## substrate-free ZrO₂ film with a thickness of 6 cation layers, cut parallel to the (001) plane of the polar Pca21 crystal, polar axis [001], adsorbed species: OH⁻ (positive face) and H⁺ (negative face), 1 each per 27 Å²
r²SCAN+rVV10 results
remark: not checked against measurements
mean bond length of O bound to 2 cations (at the polarization's negative face): 2.01 Å
mean Bader charge of O bound to 2 cations (at the polarization's negative face): -1.24 e
mean bond length of O bound to 3 cations (at the polarization's negative face): 2.18 Å
mean Bader charge of O bound to 3 cations (at the polarization's negative face): -1.35 e
mean bond length of OH bound to 2 cations (at the polarization's negative face): 2.19 Å
mean Bader charge of OH bound to 2 cations (at the polarization's negative face): -0.68 e

## a free-standing (001) film of 6 cation layers cut from tetragonal (P42/nmc) Hf0.5Zr0.5O2, indexed on a 3.6 × 3.6 × 5.2 Å cell, Hf and Zr in alternate planes, with 1 H2O taken up on each face per 26 Å² cell
r²SCAN+rVV10 results
remark: not checked against measurements; the film left that phase as it relaxed, and what it became depends on the search; sensitive to the arrangement of H
mean bond length of O bound to 2 cations (at the face with the higher vacuum level): 2.00 Å
mean Bader charge of O bound to 2 cations (at the face with the higher vacuum level): -1.24 e
mean bond length of O bound to 3 cations (at the face with the higher vacuum level): 2.14 Å
mean Bader charge of O bound to 3 cations (at the face with the higher vacuum level): -1.35 e
mean bond length of OH bound to 2 cations (at the face with the higher vacuum level): 2.16 Å
mean Bader charge of OH bound to 2 cations (at the face with the higher vacuum level): -0.68 e